Calculated properties

We ran r²SCAN on stannite-type Cu2HgGeS4 and found that its theoretical density is 5.52 g/cm³, its signed distance to the hull of all other phases (positive above) is -1 meV atom⁻¹ and its cohesive energy (E_coh) is 3.37 eV per atom. In experiments on it, the density is 5.5339 g/cm³ (tetragonal, low-temperature modification, X-ray density).
When cubic MnRh4Ga3 in Fd-3m is calculated with r²SCAN, the theoretical density is 10.31 g/cm³, the signed distance to the hull of all other phases (positive above) is -6 meV atom⁻¹, the cohesive energy (E_coh) is 4.93 eV per atom and the density of states at the Fermi level is 0.17 per eV per atom.
We ran r²SCAN on Ni3IrO8 in P2/m and found that its theoretical density is 7.38 g/cm³, its signed distance to the hull of all other phases (positive above) is 57 meV atom⁻¹, its cohesive energy (E_coh) is 4.53 eV per atom and its density of states at the Fermi level is 0.40 per eV per atom.
When triclinic GeTa2O6 in P-1 is calculated with r²SCAN+rVV10, the theoretical density is 7.73 g/cm³, the signed distance to the hull of all other phases (positive above) is 36 meV atom⁻¹ and the cohesive energy (E_coh) is 6.92 eV per atom.
We ran r²SCAN on orthorhombic MnCoP in Pnma and found that its theoretical density is 7.10 g/cm³, its signed distance to the hull of all other phases (positive above) is -103 meV atom⁻¹, its cohesive energy (E_coh) is 4.42 eV per atom and its density of states at the Fermi level is 0.29 per eV per atom.
We ran r²SCAN+rVV10 on trigonal Ca2Tl3InN in P3m1 and found that its theoretical density is 7.94 g/cm³, its cohesive energy (E_coh) is 3.17 eV per atom and its density of states at the Fermi level is 0.32 per eV per atom.
When trigonal BiMg2ZnTe5 in P3m1 is calculated with rev-vdW-DF2, the theoretical density is 5.29 g/cm³, the signed distance to the hull of all other phases (positive above) is 122 meV atom⁻¹ and the density of states at the Fermi level is 0.30 per eV per atom.
When tetragonal Zn4S3Cl2 in I-4m2 is calculated with r²SCAN+rVV10, the theoretical density is 3.79 g/cm³, the signed distance to the hull of all other phases (positive above) is 4 meV atom⁻¹ and the cohesive energy (E_coh) is 3.18 eV per atom.
We ran r²SCAN+rVV10 on TiMoTe2S2 in R-3m and found that its theoretical density is 5.71 g/cm³, its signed distance to the hull of all other phases (positive above) is 31 meV atom⁻¹, its cohesive energy (E_coh) is 4.58 eV per atom and its density of states at the Fermi level is 0.11 per eV per atom.
When monoclinic Ni(HNO3)(NO3)2 in Pc is calculated with r²SCAN+U+rVV10, the theoretical density is 2.61 g/cm³ and the signed distance to the hull of all other phases (positive above) is 16 meV atom⁻¹.
When tetragonal NaHfTi2Ta4Bi2 in P4/mmm is calculated with r²SCAN, the theoretical density is 11.40 g/cm³, the signed distance to the hull of all other phases (positive above) is 72 meV atom⁻¹, the cohesive energy (E_coh) is 5.44 eV per atom and the density of states at the Fermi level is 0.90 per eV per atom.
We ran r²SCAN+rVV10 on rhombohedral InSb3O6(PO4)2 in R-3m and found that its theoretical density is 4.86 g/cm³, its signed distance to the hull of all other phases (positive above) is 24 meV atom⁻¹ and its cohesive energy (E_coh) is 4.81 eV per atom.
We ran r²SCAN on tetragonal Hf3Si2 in P4/mbm and found that its theoretical density is 10.96 g/cm³, its signed distance to the hull of all other phases (positive above) is -21 meV atom⁻¹, its cohesive energy (E_coh) is 6.53 eV per atom and its density of states at the Fermi level is 0.64 per eV per atom. Experiment gives it a density of 10.92 g/cm³ (U3Si2 type).
We ran r²SCAN on trigonal Co2GaGe2 in P-3m1 and found that its theoretical density is 8.23 g/cm³, its cohesive energy (E_coh) is 4.07 eV per atom and its density of states at the Fermi level is 0.297 per eV per atom.
When orthorhombic CsNb2O4 in Pmm2 is calculated with r²SCAN, the theoretical density is 5.62 g/cm³, the signed distance to the hull of all other phases (positive above) is 17 meV atom⁻¹, the cohesive energy (E_coh) is 6.13 eV per atom and the density of states at the Fermi level is 0.30 per eV per atom.
We ran r²SCAN+rVV10 on monoclinic CoBi3 in P21/c and found that its theoretical density is 10.93 g/cm³, its signed distance to the hull of all other phases (positive above) is 133 meV atom⁻¹, its cohesive energy (E_coh) is 3.02 eV per atom and its density of states at the Fermi level is 0.51 per eV per atom.
When trigonal yttrium oxytelluride in P-3m1 is calculated with r²SCAN+rVV10, the theoretical density is 5.94 g/cm³, the signed distance to the hull of all other phases (positive above) is 89 meV atom⁻¹ and the cohesive energy (E_coh) is 6.57 eV per atom.
When tetragonal Fe2Au in I4/mmm is calculated with r²SCAN, the theoretical density is 12.29 g/cm³, the signed distance to the hull of all other phases (positive above) is 46 meV atom⁻¹, the cohesive energy (E_coh) is 4.20 eV per atom and the density of states at the Fermi level is 0.50 per eV per atom.
When Hg8P2Se7 in P2221 is calculated with r²SCAN, the theoretical density is 7.69 g/cm³ and the cohesive energy (E_coh) is 1.84 eV per atom.
We ran r²SCAN on trigonal Ti5Mo2Zn2C6 in P-3m1 and found that its theoretical density is 6.19 g/cm³, its cohesive energy (E_coh) is 6.23 eV per atom and its density of states at the Fermi level is 0.284 per eV per atom.
When Au3Zn in Cmce is calculated with r²SCAN, the theoretical density is 16.39 g/cm³, the signed distance to the hull of all other phases (positive above) is -19 meV atom⁻¹, the cohesive energy (E_coh) is 3.08 eV per atom and the density of states at the Fermi level is 0.20 per eV per atom.
We ran r²SCAN on monoclinic CsHf2S4 in P21/m and found that its theoretical density is 5.26 g/cm³, its signed distance to the hull of all other phases (positive above) is -30 meV atom⁻¹, its cohesive energy (E_coh) is 5.45 eV per atom and its density of states at the Fermi level is 0.32 per eV per atom.
We ran r²SCAN on rhombohedral ordered CdTe0.5Se0.5 in R3m and found that its theoretical density is 5.60 g/cm³, its signed distance to the hull of all other phases (positive above) is 20 meV atom⁻¹ and its cohesive energy (E_coh) is 2.38 eV per atom.
We ran r²SCAN+rVV10 on tetragonal CuHgBeGaTe4 in I-4 and found that its theoretical density is 6.46 g/cm³, its signed distance to the hull of all other phases (positive above) is 32 meV atom⁻¹ and its cohesive energy (E_coh) is 3.01 eV per atom.
When rhombohedral ordered MoSe1.5S0.5 in R3m is calculated with r²SCAN, the theoretical density is 6.05 g/cm³, the signed distance to the hull of all other phases (positive above) is 1 meV atom⁻¹ and the cohesive energy (E_coh) is 4.43 eV per atom.
We ran r²SCAN+rVV10 on triclinic Zn11InTe8Se4 in P1 and found that its theoretical density is 5.61 g/cm³, its signed distance to the hull of all other phases (positive above) is 57 meV atom⁻¹ and its cohesive energy (E_coh) is 2.73 eV per atom.
We ran r²SCAN on tetragonal LuCo4B4 in P42/nmc and found that its theoretical density is 8.91 g/cm³, its signed distance to the hull of all other phases (positive above) is -10 meV atom⁻¹ and its density of states at the Fermi level is 0.33 per eV per atom.
When rhombohedral sodium antimonate in R-3c is calculated with r²SCAN, the theoretical density is 5.60 g/cm³, the signed distance to the hull of all other phases (positive above) is 61 meV atom⁻¹ and the cohesive energy (E_coh) is 4.16 eV per atom. As measured, NaSbO3 (R-3) has a density of 4.8 g/cm³ (powder, commercial grade, about 95% pure).
We ran r²SCAN+D4 on rhombohedral BiSb2As in R3m and found that its theoretical density is 7.39 g/cm³, its signed distance to the hull of all other phases (positive above) is 24 meV atom⁻¹ and its density of states at the Fermi level is 0.06 per eV per atom.
We ran r²SCAN+rVV10 on monoclinic Na4(BH4)3Br in P2/c and found that its theoretical density is 1.73 g/cm³, its signed distance to the hull of all other phases (positive above) is 1 meV atom⁻¹ and its cohesive energy (E_coh) is 3.18 eV per atom.
We ran PBEsol on orthorhombic Li3Ta8Ir8Al3Sn5 in Pmm2 and found that its theoretical density is 13.18 g/cm³ and its signed distance to the hull of all other phases (positive above) is 15 meV atom⁻¹.
We ran r²SCAN on monoclinic MgSc2SiO6 in P21/c and found that its theoretical density is 4.20 g/cm³ and its cohesive energy (E_coh) is 6.53 eV per atom.